crystal & space group & system & method & remark & result \\
\hline
Na$_2$ScSe$_4$Y & P2/m, #10 & - & vdW-DF3-opt1 & doubtful: it includes the strain energy of another functional's geometry & formation energy per atom -1.73 eV/atom \\
Br$_5$P & Pbcm, #57 & neutral P vacancy, Br-rich limit, 48-atom supercell & PBEsol & - & E$_{form}$ -0.53 eV \\
Al$_2$FeGa$_4$Y$_2$ & I4/mmm, #139 & - & MACE-MPA-0 (machine-learned potential) & - & volume per atom 18.2 Å³ per atom \\
B$_2$CLa & R$\bar{3}$m, #166 & La-site Ta (3-fold site), 1 in every 6 substituted & r²SCAN & - & DOS near E$_F$ (about ±0.4 eV) 0.230 states/eV per atom \\
B$_2$GaInP$_4$ & Amm2, #38 & - & PBEsol & - & DOS near E$_F$ (about ±0.4 eV) 0.045 states/eV per atom \\
B2 W$_{0.5}$Mo$_{0.5}$ & Pm$\bar{3}$m, #221 & W-site Nb, doped with 25% niobium & r²SCAN & - & lattice parameter a 3.176 Å; mean dopant-site bond length (CN = 8) 2.751 Å; per-atom volume change ΔV/V$_0$ 1.281 % \\
Ca6Sn2O & P-3m1 & (10-10) surface, 11.9 Å film & HISS & doubtful: it includes the strain energy of another functional's geometry & surface energy per unit area 0.83 J/m² \\
KGaPH & P3m1 & N substituting for P, 1 in 9 & r²SCAN & - & calculated largest spacing between adjacent energy levels near the Fermi level 1.731 eV; calculated HOMO-LUMO energy gap ΔE$_{HL}$ 1.731 eV \\
Hf4Mn & I4/m & Zr substituting for Hf, 1 in 20 & r2SCAN+SOC & - & DOS near E$_F$ (about ±0.4 eV) 0.910 states/eV per atom \\
GdInO3 & P63cm & - & DD-RSH-CAM & - & calculated largest spacing between adjacent energy levels near the Fermi level 4.412 eV; calculated HOMO-LUMO energy gap ΔE$_{HL}$ 4.412 eV; maximum local spin moment 6.991 μ_B \\
CCaFe & P4/nmm, #129 & (101) face, thickness t = 12.6 Å & MACE-MPA-0 (machine-learned potential) & - & surface energy per unit area 1.16 J/m² \\
ordered SnSe$_{0.25}$S$_{0.75}$ & Cm, #8 & - & r2SCAN+rVV10 & - & volume per atom 25.0 Å³ per atom \\
Sb$_2$Zn & P4$_3$2$_1$2, #96 & Zn-site Al, 1 in every 8 substituted & PBEsol & - & substitution energy E$_{sub}$ 0.44 eV \\
BaGe$_3$Rh & I4mm, #107 & (100) face, thickness t = 9.0 Å & PBEsol & - & surface energy per unit area 0.95 J/m² \\
Co2IrPtAl12 & Pm & - & PBEsol+DMFT & - & long-time d-shell moment in the paramagnet (maximum over sites) 0.573 μ_B; largest equal-time local magnetic moment of any d shell 1.526 μ_B; quasiparticle mass enhancement 1.527 \\
U2RuC2 & I4/mmm & N substituting for C, 1 in 10 & r²SCAN & - & DOS near E$_F$ (about ±0.4 eV) 0.964 states/eV per atom; spin polarization near E$_F$ 64.00 %; M$_{tot}$ per cell 9.924 μ_B; maximum local spin moment 1.065 μ_B \\
NiV$_8$ & I4/mmm, #139 & - & PBEsol & without LO-TO splitting & highest optical phonon frequency at Γ 313 1/cm \\
CaCs$_2$H$_4$ & I4/mmm, #139 & - & revM06 & - & calculated bandgap 5.58 eV \\
FePtSc$_2$ & P4/mmm, #123 & - & r2SCAN+rVV10 & - & volume per atom 16.0 Å³ per atom \\
Ag$_3$MnSe$_4$ & I$\bar{4}$2m, #121 & Mn-site Fe, 1 in every 4 substituted & r²SCAN & - & substitution energy E$_{sub}$ 0.59 eV \\
TiZn & P4/mmm, #123 & (101) face, thickness t = 9.0 Å & r²SCAN & - & mean nearest-neighbor separation 2.727 Å; slab thickness d between the centres of the outermost atoms 6.787 Å; smallest interatomic separation 2.723 Å \\
MoSe$_8$TaW$_2$ & P$\bar{6}$m2, #187 & neutral Se vacancy (site 2 of 4), 36-site supercell, all Δμ = 0 relative to the elemental phases & r2SCAN-L & doubtful: it includes the strain energy of another functional's geometry & E$_{form}$ 3.08 eV \\
Fe$_3$PdPt$_2$ & P4/mmm, #123 & (110) face, thickness t = 7.6 Å & HISS & - & work function φ 4.63 eV \\
AuMg$_4$Pd$_5$ & P4/mmm, #123 & (101) face, thickness t = 12.6 Å & PBEsol & - & calculated bandgap 0.00 eV \\